When MgZnCdSe2Te (Cm) is calculated with optB88-vdW+U (remark: doubtful: it includes the strain energy of another functional's geometry), the energy of mixing from MgZn2Se2Te and MgCd2Se2Te in the P3m1 structure is -0.422 meV/atom.